DFT results

At the r²SCAN level, the (10-1) surface of Ti9N7 [C2/m] shows a γ$_{surf}$ of 1.72 J/m^2.
At the r²SCAN level, Ni3GaB2 [C2/m] shows a magnetic moment of 0.00 μB per atom.
At the HSE06 level, CeHf$_3$O$_8$ [P1] shows a theoretical lowest direct bandgap of 3.73 eV and a theoretical band-gap energy (incl. SOC) of 3.54 eV.
According to r²SCAN, In$_2$Zr$_6$P$_3$S$_6$ [P6$_3$/m] has a volumetric mass density of 4.68 g cm⁻³, a formation energy ΔE$_{cp}$ relative to the most competing phases of 18 meV/atom, a crystal binding energy relative to isolated atoms of 5.41 eV atom⁻¹ and a Fermi-level density of states of 0.29 per eV per atom.
According to r²SCAN, α-ThSi$_2$ has a volumetric mass density of 7.77 g cm⁻³, a formation energy ΔE$_{cp}$ relative to the most competing phases of 14 meV/atom, a crystal binding energy relative to isolated atoms of 5.71 eV atom⁻¹ and a Fermi-level density of states of 0.68 per eV per atom. Experimentally, it has a density of 7.9 g/cm³ (tetragonal, 298 K).
According to r²SCAN, ZrTi$_5$N$_4$ [C2/m] has a magnetic moment of 0.00 μB per atom.
According to r2SCAN+rVV10, OsInGa$_2$ [P-42$_1$m] has a formation energy from the elements of -0.20 eV atom⁻¹.
At the r2SCAN+U+rVV10 level, a (110)-oriented CuP$_2$O$_6$ surface [C2/c] (remark: may be polar) shows a γ$_{surf}$ of 0.89 J/m^2.